compound	symmetry	case	functional	result
Ba2CoGa	R3m	-	LDA	volume 31.7 Å³/atom
Ca2VAsO7	No. 8	uniaxially strained by +0.5% along [100]	r²SCAN	lowest optical phonon at the zone centre (negative if imaginary) 109.0 cm⁻¹; mean electronic relative permittivity 3.156; long-wavelength refractive index (mean over directions) 1.776